Computed values

B2GP-PLYP-D3(BJ)//ωB97X-D3(BJ) predicts that the gas-phase dissociative electron attachment e⁻ + V(NMe2)3 → V(NMe2)2 + NMe2⁻ (remark: not checked against measurements) has a thermochemical threshold at 0 K of 2.73 eV.
PBEsol ΔSCF on r2SCAN+rVV10 geometries predicts that an N atom (bonded to H, C and Si, and to Si of the surface) of intact adsorbed SiH2(NHtBu)2 on (111)-oriented CoSi2 with a bare surface ending in the atomic planes Si, Co, Si (surface coverage 0.91 nm⁻²) (remark: its lab check passed, but had no case like this; at best metastable, as a reacted form is lower) has a N 1s core-electron binding energy (CEBE) from E_F on a scale anchored to one measured line of 399.23 eV.
HSE06 ΔSCF on r2SCAN+rVV10 geometries predicts that a C atom (in C6H16HfN2; bonded to 3 H and C; one of 2 alike) of the adsorbed product of the step O-H* + O-Hf(NEtMe)3* → (O)2Hf(NEtMe)2* + HNEtMe (earlier: Hf(NEtMe)4 binds at O-H and loses NEtMe as HNEtMe) on Si(100)-(2×1), with one OH and one H on each dimer, and every OH on the same side of the row (coverage 0.85 per nm²) (remark: its lab check passed, but had no case like this; the product may have lower forms) has a C 1s core-level binding energy (CLBE, from the surface's pre-adsorption vacuum level, aligned to one measured peak) of 289.43 eV.
HISS gives C on Si's site next to interstitial H in 4H-SiC (space group P63mc) (on the hexagonal site of Si, net spin 0 μB at charge +1 and 1 μB at charge 0, in a metastable form at charge +1) (remark: such values missed their lab check) a full width at half maximum of the emission band at 0 K for electron capture at charge +1 of 0.43 eV and a full width at half maximum of the emission band at 0 K for hole capture at charge 0 of 0.44 eV.